Q: What does HSE06 hybrid DFT give for an arsenic substitutional on gallium in Ga$_{40}$O$_{60}$ glass (at.%) (mean across sites) (remark: this method missed its lab check; a learned potential made the glass)?
A: The vertical charge transition level above the VBM, charge +1 to +2 is 0.67 eV, the vertical defect level below E$_c$, charge state +1 to +2 is 3.07 eV, the vertical charge transition level above the VBM, charge +1 to 0 is 3.48 eV, the vertical defect level below E$_c$, charge state +1 to 0 is 0.27 eV, the vertical charge transition level above the VBM, charge 0 to +1 is 0.28 eV and the vertical defect level below E$_c$, charge state 0 to +1 is 3.47 eV.

Task: estimate the r2SCAN+rVV10 result for Ge$_{14}$Sb$_{23}$Se$_{63}$ glass (remark: a learned potential made the glass).
Answer: specific heat capacity in the harmonic approximation at 100 K 0.204 J/g·K, specific heat capacity in the harmonic approximation at 150 K 0.240 J/g·K, specific heat capacity in the harmonic approximation at 200 K 0.257 J/g·K, specific heat capacity in the harmonic approximation at 250 K 0.266 J/g·K, specific heat capacity in the harmonic approximation at 300 K 0.271 J/g·K and specific heat capacity in the harmonic approximation at 400 K 0.276 J/g·K

Q: What does r2SCAN with HSE06's shift give for Ge$_5$Sb$_{31}$Te$_{41}$S$_{23}$ glass (remark: a learned potential made the glass)?
A: The RI at 1550 nm is 4.122.

Q: What does r2SCAN+rVV10 give for (SiO$_2$)$_{0.851}$(B$_2$O$_3$)$_{0.149}$ glass (remark: a learned potential made the glass; the cells have voids)?
A: The ion-clamped dielectric constant is 2.17 and the total static dielectric constant is 3.80.